Calculated properties

Calculations on Cd3PbS3Se (space group P4/mmm) (on the lattice of Cd3HgS3Se) with TM yield a reflectivity at 589 nm of 37.28 %, a refractive index at 589 nm of 3.952, a refractive index at 193 nm of 1.402 and a k (193 nm) of 1.891. With rev-vdW-DF2, we obtain for Nb2MoWSe8 (space group No. 6) ((001) biaxial strain, ε = -1%) a reflectivity at 589 nm of 41.15 %, a refractive index at 589 nm of 4.396, a k (589 nm) of 0.872, a refractive index at 193 nm of 1.409 and a k (193 nm) of 2.262. With DFT-PBEsol, we obtain for ScB3N4 (space group Amm2) (Imm2 order) a reflectivity at 589 nm of 23.22 %, a refractive index at 589 nm of 2.854, a k (589 nm) of 0.122 and a refractive index at 193 nm of 2.465. With DFT (r2SCAN), we obtain for Zr4NiIn (space group P4/mcc) (at 6 GPa) a reflectivity at 589 nm of 56.46 %, a k (589 nm) of 3.276, a refractive index at 193 nm of 1.625 and a k (193 nm) of 1.920.